Calculated properties

NaYbMo2O8 (I-4) by r2SCAN meta-GGA → electron DOS effective mass 27 m₀, effective DOS Nc (T = 300 K) 3.4e+21 cm⁻³, energy separation to the next conduction band of the same spin 2.65 eV, exchange splitting between the conduction band minima of the two spin channels 2.66 eV, valence-band hole effective mass 3.4 m₀, valence band DOS mass 3.7 m₀
RbNpVBr6 (P-31c) by r²SCAN+U+rVV10 → electron DOS effective mass 18 m₀, effective DOS Nc (T = 300 K) 2e+21 cm⁻³, energy separation to the next conduction band of the same spin 0.00 eV, valence band DOS mass 14 m₀, valence-band effective DOS at 300 K 1.3e+21 cm⁻³, E(VB) − E(VB−1) in the spin channel of the valence-band maximum 0.00 eV
PdSi64 (R-3m) by r2SCAN meta-GGA → electron DOS effective mass 1.3 m₀, effective DOS Nc (T = 300 K) 3.5e+19 cm⁻³, energy offset of the second conduction band from the first 0.03 eV, valence-band hole effective mass 0.32 m₀, valence band DOS mass 1.0 m₀, valence-band effective DOS at 300 K 2.6e+19 cm⁻³
PuSrCs2O6 (Fm-3m) by r2SCAN meta-GGA → electron DOS effective mass 47 m₀, effective DOS Nc (T = 300 K) 8e+21 cm⁻³, energy offset of the second conduction band from the first 1.04 eV, valence-band hole effective mass 12 m₀, valence band DOS mass 27 m₀, valence-band effective DOS at 300 K 3.5e+21 cm⁻³
ThLi2Sb2 (P-3m1) by r²SCAN+rVV10 → electron DOS effective mass 1.4 m₀, effective DOS Nc (T = 300 K) 4.3e+19 cm⁻³, energy offset of the second conduction band from the first 0.92 eV, valence-band hole effective mass 0.51 m₀, valence band DOS mass 1.2 m₀, valence-band effective DOS at 300 K 3.1e+19 cm⁻³
SrMgCdBr6 (P-31c) by r²SCAN+rVV10 → electron DOS effective mass 0.39 m₀, effective DOS Nc (T = 300 K) 6.2e+18 cm⁻³, energy offset of the second conduction band from the first 0.43 eV, valence-band hole effective mass 5.2 m₀, valence band DOS mass 17 m₀, valence-band effective DOS at 300 K 1.8e+21 cm⁻³
C15H17NO2 (P-1) by r²SCAN+rVV10 → electron DOS effective mass 9.0 m₀, effective DOS Nc (T = 300 K) 6.8e+20 cm⁻³, energy offset of the second conduction band from the first 0.01 eV, valence-band hole effective mass 11 m₀, valence band DOS mass 9.0 m₀, valence-band effective DOS at 300 K 6.8e+20 cm⁻³
C14H15BrO4S (P-1) by r²SCAN+rVV10 → electron DOS effective mass 7.7 m₀, effective DOS Nc (T = 300 K) 5.4e+20 cm⁻³, energy offset of the second conduction band from the first 0.01 eV, valence-band hole effective mass 6.9 m₀, valence band DOS mass 5.9 m₀, valence-band effective DOS at 300 K 3.6e+20 cm⁻³
SnHg2F8 (C2/m) by r2SCAN meta-GGA → electron DOS effective mass 0.43 m₀, effective DOS Nc (T = 300 K) 7e+18 cm⁻³, energy offset of the second conduction band from the first 2.93 eV, valence-band hole effective mass 3.2 m₀, valence band DOS mass 17 m₀, valence-band effective DOS at 300 K 1.8e+21 cm⁻³
IrIn2MgO6 (R3) by r2SCAN meta-GGA → electron DOS effective mass 9.5 m₀, effective DOS Nc (T = 300 K) 7.4e+20 cm⁻³, energy separation to the next conduction band of the same spin 1.01 eV, valence-band hole effective mass 2.9 m₀, valence band DOS mass 4.4 m₀, valence-band effective DOS at 300 K 2.3e+20 cm⁻³
EuLa2S4 (I-42d) by r2SCAN meta-GGA → electron DOS effective mass 0.37 m₀, effective DOS Nc (T = 300 K) 5.6e+18 cm⁻³, energy separation to the next conduction band of the same spin 0.10 eV, exchange splitting between the conduction band minima of the two spin channels 0.11 eV, valence band DOS mass 20 m₀, valence-band effective DOS at 300 K 2.2e+21 cm⁻³
AgLiS (Fddd) by r2SCAN meta-GGA → electron DOS effective mass 0.29 m₀, effective DOS Nc (T = 300 K) 3.9e+18 cm⁻³, energy offset of the second conduction band from the first 0.50 eV, valence-band hole effective mass 0.61 m₀, valence band DOS mass 1.3 m₀, valence-band effective DOS at 300 K 3.6e+19 cm⁻³
YTbGeBr2 (P3m1) by r²SCAN+rVV10 → electron DOS effective mass 1.1 m₀, effective DOS Nc (T = 300 K) 2.8e+19 cm⁻³, energy offset of the second conduction band from the first 2.43 eV, valence-band hole effective mass 1.1 m₀, valence band DOS mass 2.4 m₀, valence-band effective DOS at 300 K 9.4e+19 cm⁻³
La2SbS5Br (Pnma) by r2SCAN meta-GGA → electron DOS effective mass 2.0 m₀, effective DOS Nc (T = 300 K) 7.1e+19 cm⁻³, energy offset of the second conduction band from the first 0.00 eV, valence-band hole effective mass 1.7 m₀, valence band DOS mass 5.9 m₀, valence-band effective DOS at 300 K 3.6e+20 cm⁻³
Ba4LiSb3O12 (Im-3m) by r2SCAN meta-GGA → electron DOS effective mass 0.39 m₀, effective DOS Nc (T = 300 K) 6.1e+18 cm⁻³, energy offset of the second conduction band from the first 3.06 eV, valence-band hole effective mass 2.4 m₀, valence band DOS mass 6.1 m₀, valence-band effective DOS at 300 K 3.8e+20 cm⁻³
Mg30CuSrO32 (P4/mmm) by r2SCAN meta-GGA → electron DOS effective mass 13 m₀, effective DOS Nc (T = 300 K) 1.1e+21 cm⁻³, energy separation to the next conduction band of the same spin 2.52 eV, valence band DOS mass 13 m₀, valence-band effective DOS at 300 K 1.2e+21 cm⁻³, E(VB) − E(VB−1) in the spin channel of the valence-band maximum 0.53 eV
AuRb2Br (Cmcm) by r²SCAN+rVV10 → electron DOS effective mass 1.2 m₀, effective DOS Nc (T = 300 K) 3.2e+19 cm⁻³, energy offset of the second conduction band from the first 1.54 eV, valence-band hole effective mass 0.93 m₀, valence band DOS mass 1.6 m₀, valence-band effective DOS at 300 K 5.1e+19 cm⁻³
Nb2CaKO6F (Imma) by r2SCAN meta-GGA → electron DOS effective mass 0.88 m₀, effective DOS Nc (T = 300 K) 2.1e+19 cm⁻³, energy offset of the second conduction band from the first 0.03 eV, valence-band hole effective mass 2.6 m₀, valence band DOS mass 4.9 m₀, valence-band effective DOS at 300 K 2.7e+20 cm⁻³
C10H6CdN10O6 (C2/c) by r²SCAN+rVV10 → electron DOS effective mass 18 m₀, effective DOS Nc (T = 300 K) 1.9e+21 cm⁻³, energy offset of the second conduction band from the first 0.00 eV, valence-band hole effective mass 5.2 m₀, valence band DOS mass 8.8 m₀, valence-band effective DOS at 300 K 6.5e+20 cm⁻³
CaSe4Br6 (P-1) by r²SCAN+rVV10 → electron DOS effective mass 3.0 m₀, effective DOS Nc (T = 300 K) 1.3e+20 cm⁻³, energy offset of the second conduction band from the first 0.06 eV, valence-band hole effective mass 1.7 m₀, valence band DOS mass 2.8 m₀, valence-band effective DOS at 300 K 1.2e+20 cm⁻³
CdMgS2 (R-3m) by r2SCAN meta-GGA → electron DOS effective mass 0.67 m₀, effective DOS Nc (T = 300 K) 1.4e+19 cm⁻³, energy offset of the second conduction band from the first 2.53 eV, valence-band hole effective mass 1.2 m₀, valence band DOS mass 4.3 m₀, valence-band effective DOS at 300 K 2.3e+20 cm⁻³
OsRbO4F (C2/m) by r2SCAN meta-GGA → electron DOS effective mass 20 m₀, effective DOS Nc (T = 300 K) 2.2e+21 cm⁻³, energy offset of the second conduction band from the first 0.00 eV, valence band DOS mass 28 m₀, valence-band effective DOS at 300 K 3.7e+21 cm⁻³, energy separation ΔE to the next valence band 0.01 eV
CuFrF5 (Immm) by r2SCAN meta-GGA → electron DOS effective mass 3.6 m₀, effective DOS Nc (T = 300 K) 1.7e+20 cm⁻³, energy separation to the next conduction band of the same spin 0.42 eV, valence-band hole effective mass 0.59 m₀, valence band DOS mass 3.2 m₀, valence-band effective DOS at 300 K 1.5e+20 cm⁻³
U2H2IBr3 (P3m1) by r²SCAN+rVV10 → electron DOS effective mass 2.2 m₀, effective DOS Nc (T = 300 K) 8.1e+19 cm⁻³, energy separation to the next conduction band of the same spin 0.04 eV, valence-band hole effective mass 33 m₀, valence band DOS mass 16 m₀, valence-band effective DOS at 300 K 1.6e+21 cm⁻³
Cs2AgScI6 (Fm-3m) by r²SCAN+rVV10 → electron DOS effective mass 2.9 m₀, effective DOS Nc (T = 300 K) 1.2e+20 cm⁻³, energy offset of the second conduction band from the first 0.00 eV, valence-band hole effective mass 0.72 m₀, valence band DOS mass 5.8 m₀, valence-band effective DOS at 300 K 3.5e+20 cm⁻³
La7OsBr12 (R-3) by r²SCAN+rVV10 → electron DOS effective mass 1.2 m₀, effective DOS Nc (T = 300 K) 3.4e+19 cm⁻³, energy separation to the next conduction band of the same spin 0.19 eV, exchange splitting between the conduction band minima of the two spin channels 0.17 eV, valence-band hole effective mass 1.6 m₀, valence band DOS mass 3.8 m₀
AmAtF (P4/nmm) by r²SCAN+rVV10 → electron DOS effective mass 0.22 m₀, effective DOS Nc (T = 300 K) 2.7e+18 cm⁻³, energy separation to the next conduction band of the same spin 0.40 eV, valence band DOS mass 42 m₀, valence-band effective DOS at 300 K 6.7e+21 cm⁻³, E(VB) − E(VB−1) in the spin channel of the valence-band maximum 0.00 eV
HfAg2RbCsSe4 (P2) by r²SCAN+rVV10 → electron DOS effective mass 0.36 m₀, effective DOS Nc (T = 300 K) 5.4e+18 cm⁻³, energy offset of the second conduction band from the first 0.72 eV, valence-band hole effective mass 0.88 m₀, valence band DOS mass 2.4 m₀, valence-band effective DOS at 300 K 9e+19 cm⁻³
Li3Rb2I5 (C2/m) by r²SCAN+rVV10 → electron DOS effective mass 0.32 m₀, effective DOS Nc (T = 300 K) 4.5e+18 cm⁻³, energy offset of the second conduction band from the first 0.88 eV, valence-band hole effective mass 1.4 m₀, valence band DOS mass 1.8 m₀, valence-band effective DOS at 300 K 6e+19 cm⁻³
perovskite CoMgH3 by r2SCAN meta-GGA → electron DOS effective mass 5.2 m₀, effective DOS Nc (T = 300 K) 3e+20 cm⁻³, energy separation to the next conduction band of the same spin 1.86 eV, valence-band hole effective mass 0.91 m₀, valence band DOS mass 6.9 m₀, valence-band effective DOS at 300 K 4.6e+20 cm⁻³
GaCuI3Cl (P1) by r²SCAN+rVV10 → electron DOS effective mass 1.1 m₀, effective DOS Nc (T = 300 K) 3e+19 cm⁻³, energy offset of the second conduction band from the first 1.43 eV, valence-band hole effective mass 2.9 m₀, valence band DOS mass 4.9 m₀, valence-band effective DOS at 300 K 2.7e+20 cm⁻³
FeMnY2O6 (P2_1/c) by r²SCAN+U → electron DOS effective mass 2.1 m₀, effective DOS Nc (T = 300 K) 7.7e+19 cm⁻³, energy separation to the next conduction band of the same spin 0.63 eV, valence-band hole effective mass 1.0 m₀, valence band DOS mass 2.0 m₀, valence-band effective DOS at 300 K 7.2e+19 cm⁻³